- Co3 Fe1 (Pm-3m, cubic): PET-OMat-S (machine-learned potential) formation energy 0.0 eV per atom